Calculated properties

## monoclinic Fr2NaAgS2 [C2/m]
r2SCAN meta-GGA results
directionally averaged hole effective mass (harmonic mean): 1.250 mₑ
alloy formation enthalpy from the Cmcm parent compounds FrAgS and FrNaS: -10.62 meV atom⁻¹

## rhombohedral MgHfAs2 [R-3m], (11-20) surface plane, 11.4 Å thin film
r²SCAN+D3(BJ) results
electron affinity χ: 4.35 eV

## orthorhombic TaIr [Pmma], (001) surface plane, 4.8 Å thin film
DFT (PBEsol) results
theoretical energy gap: 0.00 eV

## InAlAsSb [Pmn21], (110) surface, 7.5 Å film
SCAN results
remark: doubtful: it includes the strain energy of another functional's geometry
surface energy: 0.52 J/m^2

## MnRh [Pm-3m]
r2SCAN meta-GGA results
electronic DOS in a window of about ±0.4 eV centered on the Fermi energy: 0.715 states/eV per atom
degree of spin polarisation around EF: 70.73 %
maximum spin magnetic moment on a single atom: 3.572 μB
lab value: MnRh (tetragonal CuAu (L1_0) type, P4/mmm): ordered moment = 2.3 μB (for Mn, 77 K, neutron diffraction)

## tetragonal ScTiSi [P4/nmm], (001) surface plane, 21.5 Å thin film
vdW-DF-cx results
surface energy: 1.33 J/m^2

## Cu2Cr3SbS8 [R-3m]
HISS results
maximum spin magnetic moment on a single atom: 2.915 μB

## Fe2Ge, (110) film, about 11 Å thick, with Mn for the outermost Fe
HSE06 hybrid DFT results
theoretical energy gap: 0.00 eV

## SiBiTe3 [P-31m], sheet, 1 layer
rVV10 results
electron affinity χ: 4.15 eV

## Ga2BP3 [Cm], (010) surface, 16.3 Å film
DFT (PBEsol) results
ionization potential (IP): 5.12 eV

## tetragonal BaCo2Si2 [I4/mmm]
DFT-LDA results
electronic DOS in a window of about ±0.2 eV centered on the Fermi energy: 0.418 states/eV per atom

## cubic TaMn4Ru [F-43m], neutral Ta-on-Ru antisite defect, cell size N_atoms = 24
DFT (PBEsol) results
remark: doubtful: the average over energy may be far from the value at the Fermi level itself, and can even change the other way
electronic DOS in a window of about ±0.4 eV centered on the Fermi energy: 1.219 states/eV per atom

## monoclinic W4MoS7Se3 [Cm], isolated sheet, 2 layers thick
r²SCAN+D3(BJ) results
energy of cleavage: 0.47 J/m^2

## orthorhombic Ba4P2O [Cmce], (110) surface plane, 16.2 Å thin film
HSE06 hybrid DFT results
average nearest-neighbor distance: 2.810 Å
film thickness t from the outermost nuclear positions: 15.70 Å
shortest interatomic contact: 2.525 Å

## ZrMnIr [C2/m], Re substituting for Mn, 1 in 12
DFT (PBEsol) results
electronic DOS in a window of about ±0.4 eV centered on the Fermi energy: 0.923 states/eV per atom
degree of spin polarisation around EF: -0.66 %
total spin magnetic moment of the cell: 1.246 μB
maximum spin magnetic moment on a single atom: 2.255 μB

## orthorhombic K2CuNbSe4 [Fddd], (100) surface plane, 5.7 Å thin film
r2SCAN meta-GGA results
surface energy: 0.88 J/m^2

## orthorhombic La3Ni2Si3 [Cmcm]
r2SCAN meta-GGA results
formation energy from the elements: -0.75 eV atom⁻¹

## Sc2AsTe [R-3m], Se substituting for Te, 1 in 7
MS-PBEl results
remark: doubtful: it includes the strain energy of another functional's geometry
substitutional energy: -0.71 eV

## β-molybdenum digermanide [I4/mmm], (100) surface plane, 4.9 Å thin film
HSE06 hybrid DFT results
electronic DOS in a window of about ±0.2 eV centered on the Fermi energy: 0.381 states/eV per atom

## YScAlInN4 [P2/m], neutral Sc vacancy, 32-atom cell
rSCAN results
total spin magnetic moment of the cell: 2.995 μB
maximum spin magnetic moment on a single atom: 0.314 μB

## orthorhombic Hf6MnZn5 [Immm], (001) surface plane, 13.7 Å thin film
HISS results
electronic DOS in a window of about ±0.2 eV centered on the Fermi energy: 0.494 states/eV per atom

## monoclinic hafnium germanate [C2/c], Ge-site B, 1 of 4 replaced
vdW-DF-C09 results
total spin magnetic moment of the cell: 1 μB
maximum spin magnetic moment on a single atom: 0.156 μB

## monoclinic potassium tetrafluoromanganate(III) [P2_1/c], (010) surface plane, 3.8 Å thin film
r2SCAN meta-GGA results
electron affinity χ: 4.74 eV

## BaFeTeO6 [P312]
r²SCAN+rVV10 results
theoretical largest Eg near the Fermi energy: 1.151 eV
theoretical HOMO-LUMO energy gap ΔEHL: 0.000 eV